DFT results

* VCr2Mn (No. 71): r2SCAN formation energy -0.08 eV per atom
* Ni3Zn2As (No. 166): r2SCAN formation energy -0.16 eV per atom